Simulation summary

Q: What does DFT (PBE) give for Pt2Ru2GeSi3 (Pm)?
A: The average distance from the Ru site to its 10 nearest neighbors is 2.673 Å.

Q: What does DFT (PBEsol) give for PtRuGeSi (Pm, No. 6)?
A: The average distance from the Ru site to its 10 nearest neighbors is 2.669 Å.

Task: estimate the DFT (PBEsol) result for Ir₂PtRuSi₄ (Pm, No. 6).
Answer: average distance from the Ru site to its 10 nearest neighbors 2.643 Å

Task: estimate the DFT-LDA result for RuNiGeSi (Pm, No. 6).
Answer: average distance from the Ru site to its 10 nearest neighbors 2.601 Å